compound & symmetry & method & remark & formation energy from the elements [eV/atom] \\
\hline
InBNP & P3m1 & revPBE+D3(BJ) & - & -0.17 \\
Ge3Si3N8 & Cc & DFT (PBE) & - & -0.52 \\
PdPtSbBi & P3m1 & DFT (PBEsol) & - & -0.36 \\
La$_2$ScAlO$_6$ & I4/m & DFT (PBEsol) & - & -3.52 \\
ScZnInO$_4$ & R3m & SevenNet-l3i5 (machine-learned potential) & - & -2.18 \\
Eu$_2$CrGa$_8$ & P4/mmm & PBE+U & - & -0.22 \\
NaLaZr2O6 & P4/mmm & MACE-MPA-0+D3(BJ) (machine-learned potential) & - & -3.31 \\
YSc$_2$Al$_2$N$_5$ & Imm2 & AM05 & doubtful: it includes the strain energy of another functional's geometry & -1.63 \\